{"formula": "beta-trisilicon tetranitride", "case": "oxygen–boron complex (ON–BSi), charge 0, on the N site with 3 Si at 1.73 Å, atom: Si with 1 O at 1.65 Å and 3 N at 1.73 Å, 1.6 Å from the defect", "xc": "r2SCAN ΔSCF", "remark": "such values missed their lab check; the frozen core may make Si's shifts 10 to 20% too large", "core-level Si 2p binding-energy shift (relative to the perfect crystal) [eV]": 0.31, "initial-state part of the Si 2p shift (relative to the perfect crystal) [eV]": 0.19, "final-state (screening) part of the Si 2p shift (relative to the perfect crystal) [eV]": 0.12}